DFT results

1. low-density a-InGaZnO4 model with ρ = 5.24 g·cm⁻³, O vacancy holding one H (charge 0; as H on metal; the missing O was bonded to 2 In, 1 Ga and 1 Zn; nearest metals Zn at 1.7 Å, Ga at 1.9 Å, In at 2.3 Å, In at 2.6 Å and In at 3.9 Å): HSE06 on r2SCAN geometries (remark: not checked against measurements; a learned potential made the glass; this form is never the stable one in HSE06) standard deviation of the whole ESR pattern from In, Ga and H hyperfine splittings 82.0 mT, standard deviation of the whole ESR pattern from In, Ga and H hyperfine splittings (without the nucleus that adds most) 48.7 mT, participation ratio of the spin (as a share of a cell of about 170 atoms) 0.039